Computed values

crystal; case; functional; remark; result
5-atom Pt cluster on a single sheet of h-BN; best structure from the search, no reaction with the substrate; rev-vdW-DF2; "the same calculation in r2SCAN+rVV10 missed its lab check; the program warned about an electronic state"; binding energy per atom against free atoms (positive if bound) 3.55 eV
a 5-atom Ni cluster on monolayer MoS2; lowest form found, unreacted with the surface; rev-vdW-DF2; "the same calculation in r2SCAN+rVV10 missed its lab check; the program warned about an electronic state"; binding energy per atom against free atoms (positive if bound) 3.54 eV
Ni_6 on the α-cristobalite SiO2(101) surface, surface F concentration 4.9 nm⁻²; best structure from the search, no reaction with the substrate; HSE06+D3(BJ)//r2SCAN+rVV10; "the same calculation in r2SCAN+rVV10 missed its lab check; rests on an intact structure that is metastable against reacting with the surface"; "binding energy per atom against free atoms (positive if bound) 1.93 eV; energy to split into adsorbed clusters of 4 and 2 atoms 2.54 eV"
Ni_3 on clean β-Si3N4(0001); best structure from the search, no reaction with the substrate; rev-vdW-DF2; "the same calculation in r2SCAN+rVV10 missed its lab check; the program warned about an electronic state; a cluster changed between flat and heaped in this method; its magnetic state differs between methods; the surface is metastable, as it has a lower form"; binding energy per atom against free atoms (positive if bound) 4.59 eV
tin cluster (n = 2) on a bare MgO(100) substrate; best structure from the search, no reaction with the substrate; rev-vdW-DF2; "the same calculation in r2SCAN+rVV10 missed its lab check; the program warned about an electronic state"; binding energy per atom against free atoms (positive if bound) 2.25 eV
a 4-atom Al cluster on Si(111), with one H on each top Si atom; lowest form found, unreacted with the surface; HSE06+D3(BJ)//r2SCAN+rVV10; "the same calculation in r2SCAN+rVV10 missed its lab check; rests on an intact structure that is metastable against reacting with the surface; the flat form may be barely stable, or a saddle; the flat form isn't level"; "binding energy per atom against free atoms (positive if bound) 1.91 eV; energy to split into adsorbed clusters of 2 and 2 atoms 2.08 eV"
Ni3 cluster adsorbed on monolayer WS2; best structure from the search, no reaction with the substrate; rev-vdW-DF2; "the same calculation in r2SCAN+rVV10 missed its lab check; the program warned about an electronic state"; binding energy per atom against free atoms (positive if bound) 3.27 eV
tin cluster (n = 3) on a bare AlN(10-10) substrate; best structure from the search, no reaction with the substrate; GGA-PBEsol; "the same calculation in r2SCAN+rVV10 missed its lab check; the program warned about an electronic state"; binding energy per atom against free atoms (positive if bound) 3.48 eV
Sn cluster with 2 atoms on Cu(111); best structure from the search, no reaction with the substrate; GGA-PBEsol; "the same calculation in r2SCAN+rVV10 missed its lab check; the program warned about an electronic state"; binding energy per atom against free atoms (positive if bound) 3.89 eV
Pt_3 on NH-terminated TiN(111), NH filling every site of the next N layer; best structure from the search, no reaction with the substrate; GGA-PBEsol; "the same calculation in r2SCAN+rVV10 missed its lab check; rests on an intact structure that is metastable against reacting with the surface; the program warned about an electronic state; an idealized termination"; binding energy per atom against free atoms (positive if bound) 3.79 eV